DFT results

When Sc<sub>2</sub>ZnIn [P4/mmm] (under +2.25% shear between [100] and [001]) is calculated with r²SCAN (remark: without LO-TO splitting), the ω<sub>max</sub>(Γ) is 229 cm⁻¹.